DFT results

Compound, Symmetry, Functional, Density of states within about 0.2 eV of the Fermi level [states/eV per atom]
BaSrHg2P2, P-3m1, HSE06, 0.500